First-principles data

r2SCAN-D4//ωB97X-D3(BJ) gives the gas-phase protolysis Mo((CH3)3CN)2Cl2 + HI → Mo((CH3)3CN)2ClI + HCl (remark: the same calculation in ωB97M-V missed its lab check on activation energies) an enthalpy of activation at 298 K (singlet pathway, from separated reactants) of 20.7 kJ/mol. PW6B95-D3(BJ)//ωB97X-D3(BJ) predicts that the gas-phase conversion of Hf(CH3O)3F to Hf(CH3O)4 via protonolysis by CH3OH with release of HF (remark: the same calculation in ωB97M-V missed its lab check on activation energies; the saddle lies below the separated products) has an enthalpy of activation at 298 K (singlet pathway, from separated reactants) of 7.3 kJ/mol. PBE0-D3(BJ)//ωB97X-D3(BJ) gives the gas-phase protolysis MoClF5 + HCl → MoCl2F4 + HF (remark: the same calculation in ωB97M-V missed its lab check on activation energies) an enthalpy of activation at 298 K (singlet pathway, from separated reactants) of 83.6 kJ/mol. ωB97M-V//ωB97X-D3(BJ) predicts that the gas-phase protolysis Rh(CH2CHCHCH2)Cp + PH3 → Rh(CH2CHCHCH2)(PH2) + CpH (remark: this method missed its lab check on activation energies; the saddle lies below the separated products) has an enthalpy of activation at 298 K (singlet pathway, from separated reactants) of 134.3 kJ/mol. ωB97M-V//ωB97X-D3(BJ) gives gas-phase abstraction from B(CH3)3 by atomic bromine to form B(CH2)(CH3)2 and HBr (remark: this method missed its lab check on activation energies; the saddle lies below the separated products) an activation enthalpy at 298 K relative to the separated reactants on the doublet surface of 35.7 kJ/mol. ωB97M-V//ωB97X-D3(BJ) predicts that the gas-phase abstraction Cu(P(CH3)3)Cp + O → Cu(P(CH2)(CH3)2)Cp + OH (remark: this method missed its lab check on activation energies; the saddle lies below the separated products) has an enthalpic barrier at 298 K from infinitely separated reactants along the triplet reaction path of -88.5 kJ/mol. r2SCAN-D4//ωB97X-D3(BJ) gives the gas-phase oxidative addition of CH3CH2I to Mo(C6H6)(CO)2 to form Mo(C2H5)(C6H6)I(CO)2 (remark: the same calculation in ωB97M-V missed its lab check on activation energies; backside and radical paths weren't searched) an enthalpy of activation at 298 K (singlet pathway, from separated reactants) of -0.1 kJ/mol. PBE0-D3(BJ)//ωB97X-D3(BJ) gives the gas-phase ligand exchange MoH2Cp2 + SiCl4 → MoHCp2Cl + SiHCl3 (remark: not checked against measurements) an enthalpy of activation at 298 K (singlet pathway, from separated reactants) of 128.1 kJ/mol. ωB97M-V//ωB97X-D3(BJ) predicts that the gas-phase formation of HfH3Cl and SiH3Cl from HfH2Cl2 and SiH4 via ligand exchange (remark: not checked against measurements; the saddle lies below the separated products) has an enthalpy of activation at 298 K (singlet pathway, from separated reactants) of 105.6 kJ/mol. PBE0-D3(BJ)//ωB97X-D3(BJ) gives the gas-phase reaction WF6 + Si(OH)(OSiH3)3 → W(OH)F5 + SiF(OSiH3)3 (second reactant: a molecular model of a lone silanol; surface modeled: silica) (remark: not checked against measurements; a lower saddle may exist) an enthalpy of activation at 298 K (singlet pathway, from separated reactants) of 60.5 kJ/mol. r2SCAN-D4//ωB97X-D3(BJ) predicts that the gas-phase conversion of Ta(CH3O)5 to Ta(NH2NH)(CH3O)4 via protonolysis by N2H4 with release of CH3OH (remark: the same calculation in ωB97M-V missed its lab check on activation energies; the saddle lies below the separated products) has an enthalpy of activation at 298 K (singlet pathway, from separated reactants) of -0.9 kJ/mol. ωB97M-V//ωB97X-D3(BJ) predicts that the gas-phase protolysis Si(OCH3)4 + PH3 → CH3OSi(OCH3)(PH2)OCH3 + CH3OH (remark: this method missed its lab check on activation energies) has an enthalpy of activation at 298 K (singlet pathway, from separated reactants) of 207.6 kJ/mol. PW6B95-D3(BJ)//ωB97X-D3(BJ) predicts that the gas-phase oxidative addition of CH4 to CoH(PF3)3 to form CoH2(CH3)(PF3)3 (remark: the same calculation in ωB97M-V missed its lab check on activation energies) has an enthalpy of activation at 298 K (singlet pathway, from separated reactants) of 52.3 kJ/mol. r2SCAN-D4//ωB97X-D3(BJ) predicts that the gas-phase ligand exchange AlH(CH3)2 + SiH(CH3)3 → AlH2(CH3) + Si(CH3)4 (remark: not checked against measurements) has an enthalpy of activation at 298 K (singlet pathway, from separated reactants) of 76.7 kJ/mol. PW6B95-D3(BJ)//ωB97X-D3(BJ) predicts that the gas-phase ligand exchange Ta((CH3)3CN)(N(CH3)2)3 + Al(CH3)3 → Ta((CH3)3CN)(N(CH3)2)2(CH3) + Al(N(CH3)2)(CH3)2 (remark: not checked against measurements; the saddle lies below the separated products) has an enthalpy of activation at 298 K (singlet pathway, from separated reactants) of -38.6 kJ/mol. PBE0-D3(BJ)//ωB97X-D3(BJ) gives the gas-phase reaction Al(CH3CH(CH3)O)(CH3)2 + SiF(OSiH3)3 → Al(CH3CH(CH3)O)(CH3)F + Si(CH3)(OSiH3)3 (second reactant: a molecular model of a fluoride; surface modeled: silica) (remark: not checked against measurements; a lower saddle may exist) an enthalpy of activation at 298 K (singlet pathway, from separated reactants) of 39.6 kJ/mol. r2SCAN-D4//ωB97X-D3(BJ) gives the gas-phase conversion of W(NH2)2Br3 to W(NH2)3Br2 via protonolysis by NH3 with release of HBr (remark: the same calculation in ωB97M-V missed its lab check on activation energies; the saddle lies below the separated products; strong spin-orbit coupling is left out) an activation enthalpy at 298 K relative to the separated reactants on the doublet surface of -3.4 kJ/mol. r2SCAN-D4//ωB97X-D3(BJ) predicts that the reaction SiH2(CH3)(N(CH3)2) + H2 → SiH3N(CH3)2 + CH4 in the gas phase (remark: the same calculation in ωB97M-V missed its lab check on activation energies) has an enthalpy of activation at 298 K (singlet pathway, from separated reactants) of 252.5 kJ/mol. PW6B95-D3(BJ)//ωB97X-D3(BJ) gives the gas-phase protolysis MoO(OH)Cl3 + H2O → MoO(OH)2Cl2 + HCl (remark: the same calculation in ωB97M-V missed its lab check on activation energies) an enthalpy of activation at 298 K (singlet pathway, from separated reactants) of 3.2 kJ/mol. PBE0-D3(BJ)//ωB97X-D3(BJ) predicts that the protolysis of Nb(N(CH3)2)5 by CH3OH in the gas phase, giving Nb(N(CH3)2)4(CH3O) and HN(CH3)2 (remark: the same calculation in ωB97M-V missed its lab check on activation energies) has an enthalpy of activation at 298 K (singlet pathway, from separated reactants) of -8.4 kJ/mol. CCSD(T)//ωB97X-D3(BJ) gives the gas-phase protolysis ZrCl2I2 + HI → ZrClI3 + HCl (remark: the same calculation in ωB97M-V missed its lab check on activation energies; its basis overbinds saddles with such heavy atoms, so the barrier is probably too low) an enthalpy of activation at 298 K (singlet pathway, from separated reactants) of 31.5 kJ/mol. PBE0-D3(BJ)//ωB97X-D3(BJ) gives the gas-phase conversion of GeH4 to GeH3NHC(CH3)3 via protonolysis by (CH3)3CNH2 with release of H2 (remark: the same calculation in ωB97M-V missed its lab check on activation energies) an enthalpy of activation at 298 K (singlet pathway, from separated reactants) of 180.1 kJ/mol. PW6B95-D3(BJ)//ωB97X-D3(BJ) predicts that the gas-phase conversion of SiH2I2 to SiH2IOC(CH3)(O) via protonolysis by CH3C(O)OH with release of HI (remark: the same calculation in ωB97M-V missed its lab check on activation energies) has an enthalpy of activation at 298 K (singlet pathway, from separated reactants) of 43.4 kJ/mol. r2SCAN-D4//ωB97X-D3(BJ) gives the gas-phase protolysis RuF5 + HCl → RuClF4 + HF (remark: the same calculation in ωB97M-V missed its lab check on activation energies; the saddle lies below the separated products) an enthalpy of activation at 298 K relative to the separated reactants on the quartet path of -70.5 kJ/mol.